Calculated properties

crystal & space group & case & theory & result \\
\hline
PtCd8 & I4/mmm & - & LDA & volume 18.5 Å^3/atom \\
CsCl-type CaO & - & under 6 GPa pressure & rSCAN & reciprocal of the direction-averaged inverse hole effective mass 0.723 mₑ \\